- tetragonal IrAuIn4 in #123: r2SCAN meta-GGA ρλ figure of merit along the worst transport axis 11.9 ×10⁻¹⁶ Ω m²
- tetragonal Mg2Ga8Al in #123: r2SCAN meta-GGA ρλ figure of merit along the worst transport axis 10.6 ×10⁻¹⁶ Ω m²
- tetragonal triuranium silicide (U3Si) in #140: r2SCAN meta-GGA ρλ figure of merit along the worst transport axis 12.9 ×10⁻¹⁶ Ω m², charge-current spin polarization Pj -33 %
- hexagonal Ca2Ag3Al in #194: r2SCAN meta-GGA ρλ figure of merit along the worst transport axis 26.7 ×10⁻¹⁶ Ω m²